| crystal | case | method | remark | result |
|---|---|---|---|---|
| HCl* → Cl* + H* on Cl-precovered Mo(110) (8.0 Cl atoms/nm²) | 1.12 nm² of surface per periodic cell | harmonic transition-state theory on optB88-vdW//rev-vdW-DF2 | the same calculation in rev-vdW-DF2 missed its lab check on clean surfaces' barriers; an adsorbed state may be short-lived; the layer rearranges into a higher form than its reference, and a lower one may exist; the saddle is mainly another motion than the bond's breaking | 200 °C forward rate constant, log10(k/s⁻¹) 7.5; 300 °C forward rate constant, log10(k/s⁻¹) 8.2; 400 °C forward rate constant, log10(k/s⁻¹) 8.7 |
| reaction SiH3CH3* → SiH2CH3* + H* on Si-terminated MnP-type RhSi(011) (axes b < a < c) precovered with 4.4 CH2CHCH2 per nm² | 1.58 nm² of surface per periodic cell | harmonic transition-state theory on r2SCAN+rVV10//rev-vdW-DF2 | the same calculation in rev-vdW-DF2 missed its lab check on clean surfaces' barriers; the barrier may be too high, as the path starts above the reactants' lowest state; the saddle is mainly another motion than the bond's breaking | 200 °C forward rate constant, log10(k/s⁻¹) 4.3; 300 °C forward rate constant, log10(k/s⁻¹) 5.4; 400 °C forward rate constant, log10(k/s⁻¹) 6.1; base-10 logarithm of the per-site reverse rate constant in s⁻¹ at 300 °C and unit coverages 1.3; log10 γ (reaction probability per gas-phase collision with the surface, no blocking by the layer, 300 °C) -7.1 |
| bond-breaking step that turns adsorbed CCHNH into adsorbed CCHN plus hydrogen adatom on Co/Si-terminated CoSi2(110) | - | harmonic transition-state theory on optB88-vdW//rev-vdW-DF2 | the same calculation in rev-vdW-DF2 missed its lab check on barriers | 200 °C forward rate constant, log10(k/s⁻¹) 1.8; 300 °C forward rate constant, log10(k/s⁻¹) 3.9; 400 °C forward rate constant, log10(k/s⁻¹) 5.3; base-10 logarithm of the per-site reverse rate constant in s⁻¹ at 300 °C and unit coverages 4.4 |
| splitting of an adsorbed H2O2 molecule into 2 OH adspecies on Co(0001) | - | harmonic transition-state theory on r2SCAN+rVV10//rev-vdW-DF2 | the same calculation in rev-vdW-DF2 missed its lab check on barriers; only an estimate, as no saddle converged | 200 °C forward rate constant, log10(k/s⁻¹) 12.1; 300 °C forward rate constant, log10(k/s⁻¹) 12.4; 400 °C forward rate constant, log10(k/s⁻¹) 12.6; base-10 logarithm of the per-site reverse rate constant in s⁻¹ at 300 °C and unit coverages -27.3; base-10 logarithm of the reactive sticking coefficient at 300 °C 0.0 |
| Pt(cyclo-CCHCHCHCH)(CH3)3* → Pt(CH3)3* + cyclo-CCHCHCHCH* on Pt(111) | - | harmonic transition-state theory on rev-vdW-DF2 | this method missed its lab check on barriers; an adsorbate's ring lies on the surface, and has nearly left its metal; a pose with a barely broken bond is lower; the saddle has no imaginary mode on a rigid slab | 200 °C forward rate constant, log10(k/s⁻¹) 9.7; 300 °C forward rate constant, log10(k/s⁻¹) 10.3; 400 °C forward rate constant, log10(k/s⁻¹) 10.8 |
| I transfer from adsorbed SiHI3 to the Si/Ti-terminated C54-TiSi2(131) surface (unit cell with a < b < c) to give SiHI2* and I* | - | harmonic transition-state theory on optB88-vdW//rev-vdW-DF2 | the same calculation in rev-vdW-DF2 missed its lab check on barriers; it probably has a faster way to split; further bonds break past the saddle | 200 °C forward rate constant, log10(k/s⁻¹) 12.3; 300 °C forward rate constant, log10(k/s⁻¹) 12.3; 400 °C forward rate constant, log10(k/s⁻¹) 12.4; base-10 logarithm of the per-site reverse rate constant in s⁻¹ at 300 °C and unit coverages 3.4; base-10 logarithm of the reactive sticking coefficient at 300 °C 0.0 |
| reaction Al(CH3)3* → Al(CH3)2* + CH3* on Al/Ni-terminated NiAl(110) precovered with 3.0 (EtCp) per nm² | 1.64 nm² of surface per periodic cell | harmonic transition-state theory on optB88-vdW//rev-vdW-DF2 | the same calculation in rev-vdW-DF2 missed its lab check on clean surfaces' barriers; it may split as it lands; the saddle has no imaginary mode on a rigid slab; the layer rearranges into a higher form than its reference, and a lower one may exist | 200 °C forward rate constant, log10(k/s⁻¹) 3.9; 300 °C forward rate constant, log10(k/s⁻¹) 5.3; 400 °C forward rate constant, log10(k/s⁻¹) 6.3 |
| reaction Rh(EtCp)(chd)* → Rh(cyclo[CH2CHCHCHCHCH])(EtCp)* + H* on Rh(211) | chd: 1,3-cyclohexadiene | harmonic transition-state theory on rev-vdW-DF2 | this method missed its lab check on barriers; an adsorbate's ring lies on the surface, and has nearly left its metal; further bonds break past the saddle | 200 °C forward rate constant, log10(k/s⁻¹) 8.8; 300 °C forward rate constant, log10(k/s⁻¹) 9.6; 400 °C forward rate constant, log10(k/s⁻¹) 10.2 |
| the reaction NH* → H* + N* on Al/Co-terminated CoAl(110) precovered with 6.6 Al(CH3) per nm² | 0.91 nm² cell | harmonic transition-state theory on rev-vdW-DF2 | this method missed its lab check on clean surfaces' barriers; an adsorbed state may be short-lived; the barrier may be too high, as the path starts above the reactants' lowest state; the layer rearranges into a higher form than its reference, and a lower one may exist | 200 °C forward rate constant, log10(k/s⁻¹) -4.8; 300 °C forward rate constant, log10(k/s⁻¹) -1.6; 400 °C forward rate constant, log10(k/s⁻¹) 0.7 |
| Al(CH3)ClI* → Al(CH3)Cl* + I* on Al/Cu-terminated η2-CuAl(001) (axes b < c < a) | - | harmonic transition-state theory on RPBE//rev-vdW-DF2 | - | 200 °C forward rate constant, log10(k/s⁻¹) 7.2; 300 °C forward rate constant, log10(k/s⁻¹) 8.2; 400 °C forward rate constant, log10(k/s⁻¹) 8.9; base-10 logarithm of the per-site reverse rate constant in s⁻¹ at 300 °C and unit coverages 8.4; base-10 logarithm of the reactive sticking coefficient at 300 °C 0.0 |
| the reaction CH3CH2CH2CH2* → CH3CH2CH2CH* + H* on Si-terminated ZrSi2(021) (axes c < a < b) | - | harmonic transition-state theory on rev-vdW-DF2 | this method missed its lab check on barriers | 200 °C forward rate constant, log10(k/s⁻¹) 3.4; 300 °C forward rate constant, log10(k/s⁻¹) 5.1; 400 °C forward rate constant, log10(k/s⁻¹) 6.4; base-10 logarithm of the per-site reverse rate constant in s⁻¹ at 300 °C and unit coverages 6.8 |
| *CH3O → *HCHO + *H on Ni2Al3(10-11) (Al-terminated) | - | harmonic transition-state theory on r2SCAN+rVV10//rev-vdW-DF2 | the same calculation in rev-vdW-DF2 missed its lab check on barriers; the saddle is mainly another motion than the bond's breaking | 200 °C forward rate constant, log10(k/s⁻¹) -3.0; 300 °C forward rate constant, log10(k/s⁻¹) -0.2; 400 °C forward rate constant, log10(k/s⁻¹) 1.8; base-10 logarithm of the per-site reverse rate constant in s⁻¹ at 300 °C and unit coverages 0.4 |